DFT results

[WC] MoN₃TaW in R3, rhombohedral, at a (0001) biaxial strain of +0.75%: density of electronic states g(E) within roughly 0.4 eV on either side of the Fermi level = 0.505 states/eV per atom
[LDA] NbS₈W₃ in Pmm2, orthorhombic: density of electronic states g(E) within roughly 0.4 eV on either side of the Fermi level = 0.232 states/eV per atom
[r²SCAN] GeMo₃Si₅ in Fmm2, orthorhombic, neutral Si vacancy (next to 3 Ge, 5 Mo and 2 Si), periodic cell with 27 atoms: density of electronic states g(E) within roughly 0.4 eV on either side of the Fermi level = 0.383 states/eV per atom
[GFN1-xTB (tight binding)] Nb2WMoS8 in Pmm2, neutral Mo-on-S antisite (site 2 of 4), 24-atom cell (remark: doubtful: the average over energy may be far from the value at the Fermi level itself, and can even change the other way): density of electronic states g(E) within roughly 0.4 eV on either side of the Fermi level = 0.778 states/eV per atom
[GGA-PBE] Sn5C3 in P-43m: density of electronic states g(E) within roughly 0.4 eV on either side of the Fermi level = 0.276 states/eV per atom
[LDA] CN₂Nb₂Ta in C2, monoclinic, O dopant on a C site, 1 in every 4, with +2.4% equibiaxial strain parallel to (100) in the ordered crystal's frame: density of electronic states g(E) within roughly 0.4 eV on either side of the Fermi level = 0.289 states/eV per atom
[LDA (VWN)] MoTe₄W in Pm, monoclinic: density of electronic states g(E) within roughly 0.4 eV on either side of the Fermi level = 0.338 states/eV per atom
[optB88-vdW] Ag₄Cd₃Cu₄Zn in Pmm2, orthorhombic: density of electronic states g(E) within roughly 0.4 eV on either side of the Fermi level = 0.331 states/eV per atom